Task: estimate the rVV10 result for trigonal Sn2P2Te5 (P-3m1) (at the lattice parameters of Ge2P2Te5) (remark: without LO-TO splitting).
Answer: top optical phonon 237 cm-1

Task: estimate the HSE12 result for Rb2HgF5 (P4/mmm) (remark: without LO-TO splitting).
Answer: top optical phonon 460 cm-1

Task: estimate the MACE-MPA-0 (machine-learned potential) result for LiSrZnF6 (P312) (-0.75% biaxial strain in the (0001) plane) (remark: without LO-TO splitting).
Answer: top optical phonon 406 cm-1

Q: What does PBEsol give for orthorhombic CaScCuTe3 (Cmcm) (remark: without LO-TO splitting)?
A: The top optical phonon is 231 cm-1.

Task: estimate the SevenNet-l3i5 (machine-learned potential) result for monoclinic Cu2HgSiSeS2Te (Cm) ([100] axis strained uniaxially by -1.5%) (remark: without LO-TO splitting).
Answer: top optical phonon 447 cm-1

Task: estimate the PBEsol result for orthorhombic NbWAsP (Imm2) (remark: without LO-TO splitting).
Answer: top optical phonon 413 cm-1

Q: What does PET-MAD-S 1.6 (machine-learned potential) give for rhombohedral CaPdCuZn (R3m) (remark: without LO-TO splitting)?
A: The top optical phonon is 220 cm-1.

Q: What does PET-OMat-S+D3(BJ) (machine-learned potential) give for orthorhombic YGaTe3 (Cmc21) (remark: without LO-TO splitting)?
A: The top optical phonon is 216 cm-1.

Q: What does r2SCAN give for trigonal B3P2Bi (P3m1) (remark: without LO-TO splitting)?
A: The top optical phonon is 796 cm-1.

Q: What does r2SCAN give for orthorhombic Mo2Sn3Sb (Fmm2) (remark: without LO-TO splitting)?
A: The top optical phonon is 223 cm-1.

Q: What does PBEsol give for rhombohedral InAl4PAs4 (R3m) ((0001) biaxial strain, ε = +2%) (remark: without LO-TO splitting)?
A: The top optical phonon is 421 cm-1.

Q: What does r2SCAN give for SrMg2TeO6 (R-3) (remark: without LO-TO splitting)?
A: The top optical phonon is 749 cm-1.

Task: estimate the PBEsol result for orthorhombic Al4NAs3 (Pmm2) (remark: without LO-TO splitting).
Answer: top optical phonon 618 cm-1

Q: What does PBEsol give for InAl3P3Bi (P3m1) (at 4.5 GPa) (remark: without LO-TO splitting)?
A: The top optical phonon is 460 cm-1.

Task: estimate the PBEsol result for ZnZrF6 (R-3) (-1.6% uniaxial strain along [0001]) (remark: without LO-TO splitting).
Answer: top optical phonon 655 cm-1

Task: estimate the HSE06 result for Ni5SiAs (P4/mmm) (+1% uniaxial strain along [001]) (remark: without LO-TO splitting).
Answer: top optical phonon 324 cm-1

Task: estimate the GFN1-xTB (tight binding) result for rhombohedral In5NP2As2 (R3m) (at 1 GPa) (remark: without LO-TO splitting).
Answer: top optical phonon 448 cm-1

Q: What does PBEsol give for Sn2Ge3S2Se3 (R3m) (at 1 GPa) (remark: without LO-TO splitting)?
A: The top optical phonon is 242 cm-1.

Q: What does PBEsol give for Sc2PbHfO6 (R3) (on the lattice of Sc2PbTiO6) (remark: without LO-TO splitting)?
A: The top optical phonon is 710 cm-1.

Task: estimate the PBEsol result for orthorhombic CaZr2TeO8 (Cmmm) ((001) biaxial strain, ε = +1.5%) (remark: without LO-TO splitting).
Answer: top optical phonon 742 cm-1

Task: estimate the CHGNet 0.3.0 (machine-learned potential) result for Al4CO4 (Cmc21) (+0.75% uniaxial strain along [001]) (remark: without LO-TO splitting).
Answer: top optical phonon 793 cm-1

Q: What does HSE06 give for tetragonal MgAg2SnTe4 (I-4) ([100] axis strained uniaxially by -2.4%) (remark: without LO-TO splitting)?
A: The top optical phonon is 248 cm-1.

Q: What does HSE06 give for tetragonal Ca2MoInN (P4/mmm) (remark: without LO-TO splitting)?
A: The top optical phonon is 445 cm-1.

Task: estimate the PBEsol result for orthorhombic GaAlPBi (Pmm2) (remark: without LO-TO splitting).
Answer: top optical phonon 382 cm-1